PET-MAD-S 1.6+D3(BJ) (machine-learned potential) predicts that an isolated sheet of In6TeSSe4 (uniaxially strained in-plane by +3.2%, normal to a shortest lattice vector) has an energy relative to the unstrained cell of 5.392 meV/atom and a uniaxial stress, positive in tension of 1.506 N/m.
PET-OMat-S (machine-learned potential) predicts that Al3GaP4 [P-43m] (biaxially strained by -0.8% in the (111) plane) has an energy relative to the unstrained cell of 1.511 meV/atom and a mean in-plane stress, positive in tension of -1.477 GPa.
PBE gives Au2In3Sb [R3m] (+2% biaxial strain in (0001), no Poisson relaxation) (remark: doubtful) an energy relative to the unstrained cell of 8.061 meV/atom.
MACE-MPA-0 (machine-learned potential) gives TiSiO4 [I41md] (+1.5% biaxial strain in the (100) plane, other dimensions held) an energy relative to the unstrained cell of 8.601 meV/atom and a mean in-plane stress, positive in tension of 9.497 GPa.
PBEsol gives Ti5Mo2C3N4 [Imm2] (biaxially strained by -1.5% in the (100) plane) an energy relative to the unstrained cell of 9.046 meV/atom and a mean in-plane stress, positive in tension of -10.19 GPa.
PET-OMat-S (machine-learned potential) predicts that W2Co2CuAl3 [Pmmm] (-1.5% biaxial strain in the (100) plane) (remark: doubtful: it relaxed to a cell whose proportions differ from the given one's by over 8%) has an energy relative to the unstrained cell of 1.740 meV/atom and a mean in-plane stress, positive in tension of -1.511 GPa.
SevenNet-l3i5 (machine-learned potential) gives an isolated sheet of Y2C2IBr (uniaxial strain of +3% in the sheet plane, transverse to the shortest primitive vector, no Poisson relaxation) an energy relative to the unstrained cell of 2.571 meV/atom and a uniaxial stress, positive in tension of 1.160 N/m.
LDA gives an isolated sheet of palladium(II) selenite (biaxially strained in plane by +3%) (remark: doubtful: it includes the strain energy of another functional's geometry) an energy relative to the unstrained cell of 6.260 meV/atom.
PET-MAD-S 1.6 (machine-learned potential) gives an isolated sheet of indium(II) sulfide (uniaxially strained in-plane by +0.8%, normal to a shortest lattice vector) an energy relative to the unstrained cell of 0.381 meV/atom and a uniaxial stress, positive in tension of 0.458 N/m.
PET-OMAD-S (machine-learned potential) gives Zr3CN [R3c] (biaxially strained by +2% in the (10-10) plane) an energy relative to the unstrained cell of 11.57 meV/atom and a mean in-plane stress, positive in tension of 6.240 GPa.
PET-MAD-S 1.6 (machine-learned potential) gives SnGeTe2 [R3m] (biaxially strained by +1% in the (0001) plane) an energy relative to the unstrained cell of 1.008 meV/atom and a mean in-plane stress, positive in tension of 0.525 GPa.
PET-OMAD-S (machine-learned potential) gives BaCaAu2Si2 [Pmm2] (uniaxially strained by -4.5% along [001]) an energy relative to the unstrained cell of 13.98 meV/atom and a uniaxial stress, positive in tension of -4.226 GPa.